First-principles data

Q: What does r2SCAN give for an O atom (bonded to 1 In and 2 Ga; 3.60 Å from the defect) at interstitial H (charge +1; as a hydroxyl; nearest metals Ga at 2.4 Å, Ga at 2.5 Å, In at 2.5 Å, Ga at 2.6 Å and In at 2.8 Å) in amorphous In-Ga-O with In:Ga = 1:2 (remark: not checked against measurements; a learned potential made the glass; without the cell's charged background, about 0.2 eV higher per unit of positive charge; with the core hole its sign may differ)?
A: The initial-state ΔBE(O 1s) vs. the O mean in the defect-free film is -0.04 eV and the change in the atom's initial-state O 1s binding energy on introducing the defect is 0.16 eV.

Q: What does ωB97M-V//ωB97X-D3(BJ) give for the reactant complex of the gas-phase abstraction Ru(CH2CHCHCH2)(PhEt) + Br → Ru(cyclo[C(CH2CH2)CHCHCHCHCH])(CH2CHCHCH2) + HBr (doublet; PhEt: ethylbenzene) (remark: not checked against measurements)?
A: The ΔH_298 with respect to the isolated reactants is -117.5 kJ/mol.

Task: estimate the rev-vdW-DF2 result for NO adlayer/Al-terminated D0₂₃-ZrAl3(110) (1.47 nm² surface supercell) (remark: at best metastable in rev-vdW-DF2).
Answer: WF at 0.7 per nm² 4.23 eV, Bader net charge per adsorbed species (mean) at 0.7/nm² -2.33 e, WF at 2.7 per nm² 4.29 eV and Bader net charge per adsorbed species (mean) at 2.7/nm² -2.35 e

Q: What does r2SCAN+rVV10 give for the etch step (*Si)Si(OH)3 + H2O(g) + H2O(g) → *SiH + H2O(g) + Si(OH)4(g) (H2O breaking the last Si-Si back bond, with a second H2O as the proton's relay; once the site has reacted with 2 H2O) on (2×1) Si(100) with H on every dimer atom, one each (surface unit cell of 1.18 nm²) (remark: the saddle may be that of another motion)?
A: The ZPVE correction to the activation barrier from the adsorbed state is -0.06 eV and the ΔZPE‡ (separated reactants → TS) is 0.15 eV.